HSE06 hybrid DFT run on InAgTeS (space group I2₁2₁2₁), (110) facet, terminated by Te over AgIn, from the bulk band edges finished: ionization energy = 5.9 eV
r2SCAN meta-GGA run on YBiAs₂O₈ (space group I-4m2), (110) facet, terminated by 2 O over BiAs, from the bulk band edges finished: ionization energy = 7.8 eV
r2SCAN meta-GGA run on AlGaF₆ (space group R-3), (11-20) facet, terminated by half a plane of F over half a plane of F and F, from the bulk band edges finished: ionization energy = 12.5 eV
HSE06 hybrid DFT run on scheelite scandium vanadate, (101) facet, terminated by O over O, V and O, from the bulk band edges finished: ionization energy = 10.3 eV
HSE06 hybrid DFT run on CdI2-type GeI2 (space group P-3m1), (10-11) surface, ending in I over Ge, from the bulk band edges finished: ionization energy = 6.3 eV
HSE06 hybrid DFT run on Zn₂GeSiP₄ (space group I-4), (101) facet, terminated by Zn over P and Ge, from the bulk band edges finished: ionization energy = 5.1 eV
HSE06 hybrid DFT run on LiSrBi (space group Pnma), (100) surface, ending in half a plane of Sr over Li, Bi, Bi, Li, 2 Sr and Li, from the bulk band edges finished: ionization energy = 1.8 eV
r²SCAN+rVV10 run on ZnCd₇Te₈ (space group F-43m), (110) facet, terminated by Cd₃ZnTe₄ over Te, from the bulk band edges finished: ionization energy = 5.5 eV
r2SCAN meta-GGA run on monoclinic strontium carbide, (11-1) facet, terminated by Sr over C, from the bulk band edges finished: ionization energy = 3.8 eV
r2SCAN meta-GGA run on α-cesium bifluoride (space group I4/mcm), (112) facet, terminated by F over Cs₂H₂F₂, from the bulk band edges finished: ionization energy = 7.4 eV
HSE06 hybrid DFT run on Ba3In2O6 (space group I4/mmm), (001) surface, ending in O over Ba, from the bulk band edges finished: ionization energy = 5.0 eV
HSE06 hybrid DFT run on Zn₃HgSe₄ (space group Pmn2₁), (100) facet, terminated by Se over 2 Zn, from the bulk band edges finished: ionization energy = 6.1 eV